Calculated properties

At the r2SCAN level, orthorhombic TiSi2C3 in Imm2 shows a lattice constant a of 3.140 Å, a lattice constant b of 9.579 Å, a lattice constant c of 4.488 Å, a density of 3.446 g/cm³ and a mean distance to the nearest neighbour of 1.912 Å.
According to PBEsol, fluorite-type cobalt disilicide (uniaxial strain ε = -1% along [111]) has a resistivity times mean free path, ρλ (in the basal plane) of 9.377 10⁻¹⁶ Ω m², a resistivity times mean free path, ρλ (along c) of 9.187 10⁻¹⁶ Ω m², an energy relative to the unstrained cell of 1.087 meV/atom and a uniaxial stress, positive in tension of -2.760 GPa.
At the PBEsol level, tetragonal Pt5AlSn in P4/mmm shows a computed band gap of 0.0 eV.
According to PBEsol+U, RbCa2BO3Br2 in R32 has a computed smallest direct gap of 4.010 eV.
At the DD-PBE0+SOC level, triclinic ordered Si0.5Ge0.5O2 in P1 (under 2 GPa pressure) shows a computed band gap of 8.7 eV.
According to r2SCAN, trigonal PbCd2SSe2 in P-3m1 has a mean electron mass of 0.21 electron masses.
At the r2SCAN level, Mg2CuInSe4 in I-42m (remark: doubtful) shows a lattice thermal conductivity along the c axis at 300 K of 5.923 W/(m K).
At the HSE06 level, Ti3NiPd2Ge3 in Amm2 shows a computed band gap of 0.0 eV.
At the PBEsol level, trigonal Ge3Sn3S4Se2 in P3m1 (remark: without LO-TO splitting) shows a top optical phonon of 243 cm⁻¹.
At the PBEsol level, monoclinic NaPbCl3 in Pm shows a static permittivity of 12.
According to SevenNet-l3i5 (machine-learned potential), Ir3PtSn8 in Pm-3m has a shear modulus (Hill average) of 16.52 GPa, a Young's modulus (Hill average) of 47.05 GPa, an elastic constant C11 of 133.4 GPa, an elastic constant C12 of 87.97 GPa, an elastic constant C44 of 13.33 GPa and a Poisson's ratio (Hill average) of 0.424.
At the PBEsol level, tetragonal BeZnTe2 in P-4m2 (+1.5% uniaxial deformation along [001], cell otherwise fixed) shows a lowest optical phonon at the zone centre (negative if imaginary) of 72.50 cm⁻¹, a mean electronic relative permittivity of 8.315 and a long-wavelength refractive index (mean over directions) of 2.884.
According to HSE06+BSE, AlB2N3 in Cm (-1% uniaxial strain along [100]) has a refractive index at 589 nm with excitons of 2.331.
At the PET-OMat-S (machine-learned potential) level, TiRu2In in Fm-3m shows a shear modulus (Hill average) of 65.85 GPa, a Young's modulus (Hill average) of 176.7 GPa, an elastic constant C11 of 259.8 GPa, an elastic constant C12 of 148.9 GPa, an elastic constant C44 of 73.88 GPa and a Poisson's ratio (Hill average) of 0.342.
At the PBEsol level, rhombohedral In3Sn2GeSb3 in R3 shows an energy of formation of 0.0 eV per atom.
At the OFR2 level, trigonal RuCu4Al3 in P3m1 shows a computed band gap of 0.0 eV.
At the PBEsol level, Sn3Ge3SeS3Te2 in Cm shows an energy of formation of -0.3 eV per atom.
According to HSE06, tetragonal Rb2Sc2F4Br3Cl in I4mm (under biaxial strain of -4.5% in the (001) plane) has a computed band gap of 5.1 eV.
At the SOGGA level, tetragonal BSi2As in I-42d (+1% biaxial (100) strain at constant perpendicular cell length) shows a lowest optical phonon at the zone centre (negative if imaginary) of 140.8 cm⁻¹.
At the HSE06 level, orthorhombic Nb4Mo3Pt in Pmmm (under biaxial strain of +1.5% in the (001) plane) shows a lowest optical phonon at the zone centre (negative if imaginary) of 88.50 cm⁻¹.
According to r2SCAN, tetragonal RbCuS in I4/mmm (I4/mmm starting geometry) has a lattice constant a of 10.89 Å, a lattice constant c of 6.644 Å, a density of 3.053 g/cm³, a mean distance to the nearest neighbour of 2.521 Å and a shortest distance from Cu to another atom of 2.131 Å.
According to PBEsol, TaHfW4Mo2 in P-4m2 (remark: without LO-TO splitting) has a top optical phonon of 236 cm⁻¹.
According to PBEsol, tetragonal Bi2O2Te (bismuth oxytelluride) in I4/mmm has a volume of 20 Å³ per atom.
According to r2SCAN, BaY2O4 in Fd-3m has a mean electron mass of 0.47 electron masses.
At the PET-OMat-S (machine-learned potential) level, orthorhombic Pt5Al3 in Cmmm shows a lowest optical phonon at the zone centre (negative if imaginary) of 37.36 cm⁻¹.
At the LDA level, rhombohedral K3Ag3Bi2 in R-3m shows a lowest optical phonon at the zone centre (negative if imaginary) of 51.40 cm⁻¹.
According to PBEsol, Si3GeC6 in Cm has an energy of formation of 0.7 eV per atom.
At the PBEsol level, orthorhombic ordered MoGe0.25Si1.75 in Pmm2 shows a density of states within about 0.4 eV of the Fermi level of 0.129 states/eV per atom, a shear modulus (Hill average) of 186.5 GPa, a Young's modulus (Hill average) of 433.6 GPa, a Poisson's ratio (Hill average) of 0.163, a longitudinal speed of sound in a polycrystal of 8.302 km/s and a transverse speed of sound in a polycrystal of 5.270 km/s.
According to OFR2, CaRh2B2 in Fddd (remark: doubtful: it includes the strain energy of another functional's geometry) has an energy of formation of -0.7 eV per atom.
At the HSE06 level, orthorhombic ordered Ga0.5Al0.5As0.5Sb0.5 in Pmc21 shows a computed smallest direct gap of 0.860 eV.
According to PBEsol, tetragonal ordered Mg0.5Hg0.5Se in P-4m2 (under biaxial strain of +1.2% in the (001) plane) has a volume of 28 Å³ per atom.
At the PBEsol level, rhombohedral Au2Zn3 in R-3m shows a density of states within about 0.2 eV of the Fermi level of 0.211 states/eV per atom.